With SevenNet-0 (machine-learned potential), we obtain for AlB2N3(100) surface (space group I-4m2, No. 119) (d_slab = 4.1 Å) a specific surface energy of 1.86 J m⁻².

Calculations on the (10-10) facet of PbS (lead sulfide) (space group P6_3mc, No. 186) (d_slab = 3.6 Å) with PET-OMAD-S (machine-learned potential) (remark: doubtful) yield a specific surface energy of 0.39 J m⁻².

Calculations on W2Ta(001) surface (space group Fmmm, No. 69) (d_slab = 20.3 Å) with rev-vdW-DF2 (remark: doubtful: it includes the strain energy of another functional's geometry) yield a specific surface energy of 3.48 J m⁻².

Calculations on Al5P2As3(010) surface (space group Cm, No. 8) (d_slab = 4.0 Å) with revPBE+D3(BJ) (remark: doubtful: it includes the strain energy of another functional's geometry) yield a specific surface energy of 0.97 J m⁻².

Calculations on InScN2(010) surface (space group Pmmn, No. 59) (d_slab = 9.1 Å) with LDA (remark: doubtful: it includes the strain energy of another functional's geometry) yield a specific surface energy of 1.21 J m⁻².

Calculations on C14 Laves phase Co2Ta(10-10) surface (d_slab = 12.2 Å) with PET-OMAD-S (machine-learned potential) yield a specific surface energy of 2.84 J m⁻².

Calculations on Fe4Cr(100) surface (space group C2/m, No. 12) (d_slab = 17.2 Å) with GGA-PBE (remark: doubtful: it includes the strain energy of another functional's geometry) yield a specific surface energy of 2.79 J m⁻².

Calculations on Ga2NAs(11-20) surface (space group R3m, No. 160) (d_slab = 7.2 Å) with PET-MAD-S 1.6 (machine-learned potential) yield a specific surface energy of 0.27 J m⁻².

Calculations on SnCa2Ge(010) surface (space group Amm2, No. 38) (d_slab = 9.4 Å) with GGA-PBE yield a specific surface energy of 0.84 J m⁻².

With GGA-PBE, we obtain for the (001) facet of ZrB12 (zirconium dodecaboride) (space group Fm-3m, No. 225) (d_slab = 11.1 Å) (remark: doubtful: it includes the strain energy of another functional's geometry) a specific surface energy of 3.77 J m⁻².

With LDA, we obtain for YKC4(010) surface (space group C2/m, No. 12) (d_slab = 9.7 Å) (remark: doubtful: it includes the strain energy of another functional's geometry) a specific surface energy of 0.83 J m⁻².

Calculations on InLa6Mg(010) surface (space group Cm, No. 8) (d_slab = 3.8 Å) with PET-OMAD-S (machine-learned potential) yield a specific surface energy of 0.81 J m⁻².

With GGA-PBE, we obtain for FeTl2GeTe4(100) surface (space group I-42m, No. 121) (d_slab = 4.1 Å) (remark: doubtful: it includes the strain energy of another functional's geometry) a specific surface energy of 0.20 J m⁻².

Measurements on InAs (F-43m) find a surface energy of 0.43 J/m² (single crystal, (110) face, indentation). Calculations on wurtzite indium arsenide(11-20) surface (space group P6_3mc, No. 186) (d_slab = 8.7 Å) with LDA (remark: doubtful: it includes the strain energy of another functional's geometry) yield a specific surface energy of 0.57 J m⁻².

With rev-vdW-DF2, we obtain for MnP-type iridium monosilicide(100) surface (space group Pnma, No. 62) (d_slab = 11.1 Å) (remark: doubtful: it includes the strain energy of another functional's geometry) a specific surface energy of 2.91 J m⁻².

With revPBE, we obtain for NiAs-type SnPt(11-20) surface (space group P6_3/mmc, No. 194) (d_slab = 6.2 Å) (remark: doubtful: it includes the strain energy of another functional's geometry) a specific surface energy of 0.93 J m⁻².

With EAM (force field), we obtain for Ni2CoFe(110) surface (space group Pmmm, No. 47) (d_slab = 4.0 Å) a specific surface energy of 1.73 J m⁻².

Calculations on MoW(001) surface (space group P2_1/m, No. 11) (d_slab = 20.7 Å) with AM05 (remark: doubtful: it includes the strain energy of another functional's geometry) yield a specific surface energy of 3.48 J m⁻².

With SevenNet-l3i5 (machine-learned potential), we obtain for the (110) facet of CaHF (calcium hydride fluoride) (space group F-43m, No. 216) (d_slab = 5.8 Å) a specific surface energy of 0.54 J m⁻².

Calculations on TiGeO4(100) surface (space group Cmmm, No. 65) (d_slab = 9.6 Å) with RPBE (remark: doubtful: it includes the strain energy of another functional's geometry) yield a specific surface energy of 0.42 J m⁻².

When TiO2 (rutile, P42/mnm) is measured, the mean surface energy is 2.2 J/m² (surface enthalpy). Calculations on the (100) facet of rutile (titanium dioxide) (d_slab = 11.5 Å) with optB86b-vdW (remark: doubtful: it includes the strain energy of another functional's geometry) yield a specific surface energy of 1.08 J m⁻².

Calculations on rock salt zirconium nitride(001) surface (d_slab = 11.4 Å) with PET-OMAD-S (machine-learned potential) yield a specific surface energy of 1.45 J m⁻².

Calculations on the (100) facet of RuS2 (ruthenium disulfide) (space group Pnnm, No. 58) (d_slab = 6.8 Å) with PET-OMat-S+D3(BJ) (machine-learned potential) yield a specific surface energy of 1.98 J m⁻².

With PW91, we obtain for the (100) facet of HfTiO4 (hafnium titanate) (space group I-4m2, No. 119) (d_slab = 3.9 Å) (remark: doubtful: it includes the strain energy of another functional's geometry) a specific surface energy of 0.64 J m⁻².

Calculations on PdPtSi2(010) surface (space group P2_1/m, No. 11) (d_slab = 7.2 Å) with PET-OMAD-S (machine-learned potential) yield a specific surface energy of 1.63 J m⁻².

Calculations on the (11-20) surface of K2Ge2CS (space group P3m1) (3.5 Å film) with GGA-PBE yield a specific surface energy of 0.03 J m⁻².

With GGA-PBEsol, we obtain for NiPd2IrGe2(001) surface (space group P-4m2, No. 115) (d_slab = 19.1 Å) a specific surface energy of 1.41 J m⁻².

Calculations on the (001) facet of TeO2 (tellurium dioxide) (space group P4_32_12, No. 96) (d_slab = 5.6 Å) with GGA-PBEsol yield a specific surface energy of 0.97 J m⁻².

With LDA, we obtain for the (110) surface of NbP (space group I41md) (3.5 Å film) (remark: doubtful: it includes the strain energy of another functional's geometry) a specific surface energy of 2.51 J m⁻².

With PBE+D3(BJ), we obtain for the (110) facet of RbBr (rubidium bromide) (space group Pm-3m, No. 221) (d_slab = 16.8 Å) (remark: doubtful: it includes the strain energy of another functional's geometry) a specific surface energy of 0.28 J m⁻².

With r²SCAN, we obtain for AlGaN2(11-20) surface (space group P3m1, No. 156) (d_slab = 4.8 Å) a specific surface energy of 2.31 J m⁻².

With CHGNet 0.3.0 (machine-learned potential), we obtain for NbPS(001) surface (space group Immm, No. 71) (d_slab = 12.0 Å) a specific surface energy of 0.96 J m⁻².